DFT results

tetragonal ZnMgSi2P4 (space group I-4) was studied in r2SCAN+rVV10, where its net magnetization equals 0.00 μB per atom.
trigonal Zr5C4Cl2 (space group P-3m1) was studied in r²SCAN, where its net magnetization equals 0.00 μB per atom.